With DFT (r2SCAN), we obtain for aluminum-site zinc in Al3 Cu1 Si2 Zr3 (space group P31m) (1 out of 9) a density of states within about 0.4 eV of the Fermi level of 0.401 states/eV per atom.
With hybrid DFT (HSE06), we obtain for Cd4 Hg2 Se3 Te3 (space group P3m1) a calculated widest gap near the Fermi level of 0.359 eV and a calculated gap between filled and empty levels of 0.359 eV.
With rVV10, we obtain for Fe2 Nb1 Te3 (space group P21/m) a density of states within about 0.4 eV of the Fermi level of 0.550 states/eV per atom, a spin polarisation near the Fermi level of -22.35 %, a shear modulus (Hill average) of 19.10 GPa, a Young's modulus (Hill average) of 48.70 GPa, a largest spin moment on one atom of 2.423 μB and a Poisson's ratio (Hill average) of 0.275.
With PBEsol+DMFT, we obtain for CoNi2Ir (space group P4/mmm) a largest lasting moment of a d shell in the paramagnet of 0.899 μB, a largest instantaneous moment of a d shell of 1.679 μB and a mass enhancement of the quasiparticles of 1.840.
Calculations on titanium-site silver in As2 C2 Nb3 Ti1 (space group P3m1) (1 out of 4) with hybrid DFT (HSE06) yield a substitution energy of 5.6 eV.
Calculations on V substituting for Nb in NbS (space group P-3m1) (1 in 18) with r2SCAN+SOC yield a density of states within about 0.4 eV of the Fermi level of 0.629 states/eV per atom.
With r2SCAN+rVV10, we obtain for a neutral Cl vacancy (site 2 of 3) in TlMo2O2Cl7 (space group Pmmn) (24-atom cell, from the pure elements) a formation energy of 2.6 eV.
With MACE-MPA-0 (machine-learned potential), we obtain for Cu1 Ir1 S2 (100) (space group P2/m) (5.9-Å-thick slab) a surface energy of 0.9 J/m2.
With DFT (PBEsol), we obtain for Ge1 Mg2 O6 Si1 (space group P21/c) a formation energy of -2.4 eV/atom.
Calculations on titanium-site zirconium in Cr2 Ni1 O6 Ti1 (space group R3) (1 out of 4) with hybrid DFT (HSE06) yield a calculated widest gap near the Fermi level of 3.889 eV, a calculated gap between filled and empty levels of 3.889 eV, a net spin moment of the cell of 16 μB and a largest spin moment on one atom of 2.631 μB.
Calculations on titanium-site rhenium in cubic Laves phase TiCo2 (12.5% Re doping) with hybrid DFT (HSE06) yield a density of states within about 0.4 eV of the Fermi level of 0.420 states/eV per atom, a spin polarisation near the Fermi level of 6.51 %, a net spin moment of the cell of 20.16 μB and a largest spin moment on one atom of 1.816 μB.
With DFT (r2SCAN), we obtain for Ag1 Au10 Sb2 Zn1 (space group I4/mmm) a density of states within about 0.4 eV of the Fermi level of 0.377 states/eV per atom and an energy of mixing from Au5AgSb and Au5ZnSb in the P4/mmm structure of 1.547 meV/atom.
Calculations on a (10-11)-cut slab of In2 Ti3 (around 8 Å thick, {411} surface in the parent cubic setting) with MGGAC yield a magnetic moment of 0.6 μB/atom.
Calculations on tantalum-site vanadium (site 2 of 2) in Hf1 Se8 Ta2 Zr1 (space group Cm) (1 out of 4) with DFT (r2SCAN) yield a density of states within about 0.4 eV of the Fermi level of 0.321 states/eV per atom, a spin polarisation near the Fermi level of 25.19 %, a net spin moment of the cell of 2.228 μB and a largest spin moment on one atom of 1.951 μB.
Calculations on In5 P3 Sb2 (100) (space group C2) (9.7-Å-thick slab) with DFT (PBEsol) yield a surface energy of 0.7 J/m2.
With hybrid DFT (HSE06), we obtain for a neutral nitrogen monovacancy (next to 2 Al and 2 Ga) in Al2 Ga4 N3 P3 (space group P2) (supercell size: 24 atoms, reference: pure elements) (remark: doubtful: it includes the strain energy of another functional's geometry) a formation energy of 2.6 eV.